Calculated properties

According to r2SCAN on HSE06 geometries, Si on Y's site in cubic Y2O3 in Ia-3 (charge 0, spin 1/2, on the Y site with 6 O at a mean 2.28 Å, about C1 symmetry, nucleus: O with 4 Y at 2.25 to 2.30 Å, 4.2 Å from the atom with the most spin) (remark: this charge is never the stable one; in a test radical the isotropic part was over 25% off the all-electron value) has an isotropic hyperfine parameter a for ¹⁷O of -9.53 MHz and a uniaxial hyperfine constant b of the oxygen-17 nucleus (A∥ = a + 2b) of -2.17 MHz.
According to rev-vdW-DF2, the reaction cyclo[C(CHCH3)CH(O)CHCHCH]* + O* → cyclo[C(CHCH2)CH(O)CHCHCH]* + OH* on Rh(100) (remark: not checked against measurements) has a ΔrE for separately adsorbed species of -0.38 eV.
At the rev-vdW-DF2 with spin-orbit coupling level, a bilayer of GaSe-type Ga2SSe (Se-Ga-Ga-S from the bottom) on SnS2 in AbC BaaB stacking (site order bottom to top, uppercase = anion, coherently strained layers) (remark: not checked against measurements) shows a VBM energy at 0.25 of the way from Γ to K, with the vacuum level above the slab set to zero of -6.240 eV, a layer-projected weight of the valence band maximum (VBM) on layer 1 from the bottom of 8 %, a layer-projected weight of the valence band maximum (VBM) on layer 2 from the bottom of 92 %, an E_CBM at M w.r.t. the vacuum above the top surface of -5.707 eV, a fraction of the CBM probability density in layer 1 from the bottom of 98 % and a fraction of the CBM probability density in layer 2 from the bottom of 2 %.
At the DFT-HSE06 level, F interstitial in amorphous In-Zn-O (In:Zn = 5:1) (average over sites) (remark: a learned potential made the glass; not checked against measurements; a lower hop is often missed; one hop doesn't show how mobile it is) shows a lowest single-hop migration barrier of F, charge -1 of 0.99 eV.
According to optB88-vdW on rev-vdW-DF2 geometries, an ordered monolayer of the phosphonic acid C12H11O3P (R-PO(OH)2 → RPO3H* + ½ H2, R = biphenyl-4-yl) on pristine (111) facet of Ni (surface density 3.21 molecules per nm², 1 in each cell) (remark: this kind of calculation missed its lab check; such changes were mostly too negative; noisy by about 0.05 eV) has a work function change upon coating of -1.18 eV.
At the DFT-r2SCAN level, an In atom (with a share of the trapped electrons; neighbours O at 2.16, 2.22, 2.26 and 2.28 Å; nearest metal In at 2.87 Å; 1.91 Å from the defect) at an O vacancy with one H 2.3 Å away (charge -1; as H on metal; the missing O was bonded to 3 In; the metals nearest to the vacant site are In at 1.5 Å, In at 1.9 Å, In at 2.3 Å, In at 3.1 Å and In at 3.5 Å) in amorphous InGaZnO_x (In/Ga/Zn molar ratio 10/1/1) (remark: a learned potential made the glass; it may ionize in a larger cell; metals trap two of the electrons, and in HSE06 such forms are almost never as stable as charge +1) shows a change in atomic-sphere s occupancy Δns (same atom, with the defect minus without) of 0.14.
At the rev-vdW-DF2 level, the reaction Al(CH3)2* + NiCl2* → Al(CH3)2Cl* + NiCl* on Al-terminated NiAl(100) (remark: close to its periodic image, so may depend on the cell's size; further bonds break past the saddle) shows a Ni–Cl distance in the transition state, breaking bond of 3.26 angstrom, a r(Al···Cl) of the newly forming bond in the transition structure of 4.01 angstrom, an imaginary frequency of the transition state (magnitude, rigid slab) of 58 cm⁻¹ and a zero-point energy correction to the forward activation energy of -0.01 eV.
At the HSE06 on r2SCAN geometries level, an H on metal at an O vacancy holding two H (charge +2) in amorphous ternary oxide containing indium and gallium in a mole ratio of 1 to 5 (remark: such values missed their lab check, which had only other elements; a learned potential made the glass; some sites include a lasting rearrangement of the glass) shows a magnitude of the ²H NQCC C_Q, 9-site average of 0.070 MHz, a smallest ²H NMR quadrupolar coupling magnitude C_Q in a set of 9 sites of 0.041 MHz, a max abs(C_Q) for ²H over 9 sites of 0.083 MHz and a ²H NQCC (C_Q) magnitude scatter (1σ, N = 9 sites) of 0.013 MHz.
According to CCSD(T) with measured sublimation enthalpies and rev-vdW-DF2's formation energy of the solid, the reaction MoO2Br2(g) + 5 Si2Cl6(g) + 2 H2(g) → MoSi2(s) + 1/2 SiBr4(g) + 15/2 SiCl4(g) + 2 H2O(g) has a reaction enthalpy at 298 K of -4.49 eV.
According to harmonic transition-state theory on r2SCAN+rVV10//rev-vdW-DF2, the elementary step *N2H4 → 2 *NH2 on Ir(211) in the presence of 9.1 preadsorbed NH species per nm² (supercell area of 1.09 nm²) (remark: the same calculation in rev-vdW-DF2 missed its lab check on clean surfaces' barriers; the barrier may be too high, as the path starts above the reactants' lowest state; the saddle has no imaginary mode on a rigid slab; the layer rearranges into a higher form than its reference, and a lower one may exist; the barrier may be too low, as DFT didn't follow the whole path) has a log10 of the rate constant of the forward reaction in s⁻¹ at 200 °C of 1.7, a log10 of the rate constant of the forward reaction in s⁻¹ at 300 °C of 3.7 and a log10 of the rate constant of the forward reaction in s⁻¹ at 400 °C of 5.0.
According to r2SCAN ΔSCF on r2SCAN+rVV10 geometries, an O atom (bonded to C and Ti) of intact adsorbed Ti(OMe)4 on amorphous HfO2 with 6.7 OH groups/nm² (surface concentration Γ = 0.84 nm⁻²) (remark: its lab check passed, but had no case like this; one small patch, and a learned potential made the glass; a bond of the surface opens) has an EB(O 1s) (adsorbate-free surface E_vac = 0, calibrated to one experimental line) of 536.38 eV, an O 1s core-level shift with respect to the substrate line of 2.03 eV, an initial-state contribution to the substrate-referenced oxygen 1s binding-energy shift of 1.49 eV and a final-state contribution to the O 1s core-level shift relative to the substrate peak of 0.54 eV.
At the DFT-PBEsol level, the band of the antisymmetric Ga-O stretch of OH bonded to Ga and W (mixed with the skeletal bend at W bonded to four F and three O; symmetric W-O stretch of OH bonded to Ga and W; one mode per cell) at the reacting site after the step O-WF5* + H2O → O-WF4(OH)* + HF (earlier: WF6 binds at O-H and loses F as HF) on amorphous InGaZnO4 with 6.9 OH/nm² (1.2 nm² surface cell) (remark: not checked against measurements; one small patch, and a learned potential made the glass; the product may have lower forms; rough, from few k-points) shows an infrared band strength per cell, summed over the two in-plane axes of 58 km/mol.
According to DFT-HSE06, a Cr-on-Si substitution in zinc-blende Si0.5Ge0.5 (an ordered alloy, charge -1, spin 3/2, about C3v symmetry, nucleus: Cr with 4 Ge at 2.45 to 2.46 Å, part of the defect and with the most spin) (remark: not checked against measurements; may be spin-contaminated) has a ⁵³Cr quadrupole coupling constant of 33.4 MHz and an electric field gradient asymmetry parameter of 0.00.
According to r2SCAN molecular dynamics, the recoil ejection of N from the surface of GaN(0001), with H on three in four of the top Ga atoms (11.93 eV N recoil perpendicular to and away from the surface, site 2.31 Å below the outermost atom, 4 N–Ga surface bonds, cell area 1.05 nm², 0 K, one run) has a force pulling the N atom back toward the surface at 4.29 fs of 3.77 eV/Å, a force pulling the N atom back toward the surface at 8.95 fs of 4.15 eV/Å, a force pulling the N atom back toward the surface at 13.29 fs of 5.60 eV/Å, a force pulling the N atom back toward the surface at 20.12 fs of 3.30 eV/Å, a force pulling the N atom back toward the surface at 27.63 fs of 2.77 eV/Å and a force pulling the N atom back toward the surface at 37.94 fs of 0.91 eV/Å.
According to PBEsol at r2SCAN's lattice, a complex of interstitial H and a Cu-site vacancy in cuprite (Cu2O) (trigonal C_3v center, charge q = 0) (remark: may depend on the cell's size and k-points) has a H–O bond length at the defect of 1.068 angstrom and a H···O distance from the defect H atom to the nearest acceptor it points toward of 1.497 angstrom.
At the r2SCAN+rVV10 level, a shorted capacitor of tetragonal (P4mm) BaTiO3 (001) between Pt(001) electrodes (17 cation planes thick, ending in BaO, fcc Pt strained to fit the film, abrupt single-domain model, with Sr in place of all the outermost cations at its top interface, polarized toward the top interface, planes counted from the interface that the polarization points away from) (remark: not checked against measurements) shows a DOS at the Fermi level in cation layer 1 of 0.013 per eV per cation, a DOS at the Fermi level in cation layer 2 of 0.021 per eV per cation, a DOS at the Fermi level in cation layer 3 of 0.00030 per eV per cation, a DOS at the Fermi level in cation layer 4 of 0.0015 per eV per cation, a DOS at the Fermi level in cation layer 5 of 1.1e-05 per eV per cation and a DOS at the Fermi level in cation layer 6 of 0.00012 per eV per cation.